RhO2, 2D form, in the unit cell of PtO2 | GGA-PBEsol | workfunction: 6.89 eV